DFT results

AgYS2 [P-421m] by r2SCAN meta-GGA -> largest longitudinal e 0.04 C/m², largest longitudinal d 0.0 pC/N, largest shear d 6.2 pC/N, size of hydrostatic d 0.0 pC/N, largest longitudinal g 0.1 mV m/N, largest thickness coupling k2 0.0 %
InScY2S6 [R3] by r2SCAN meta-GGA -> largest longitudinal e 0.55 C/m², largest longitudinal d 5.6 pC/N, largest shear d 9.5 pC/N, size of hydrostatic d 5.6 pC/N, largest longitudinal g 33.5 mV m/N, largest thickness coupling k2 1.6 %
InAg2AsS4 [P1] by r2SCAN meta-GGA -> largest longitudinal e 1.69 C/m², largest longitudinal d 91.3 pC/N, largest shear d 155 pC/N, size of hydrostatic d 16.4 pC/N, largest longitudinal g 268 mV m/N, largest thickness coupling k2 23.6 %
Ag2BaSiSe2S2 [C2] by r2SCAN+rVV10 and r2SCAN -> largest longitudinal e 0.29 C/m², largest longitudinal d 7.7 pC/N, largest shear d 16.9 pC/N, size of hydrostatic d 3.6 pC/N, largest longitudinal g 70.6 mV m/N, largest thickness coupling k2 1.3 %